Computed values

r2SCAN run on Si: silicon with 1 As, 1 F and 2 H added, and 2 Si removed, structure 051e50 finished: energy from the start = -2.43 eV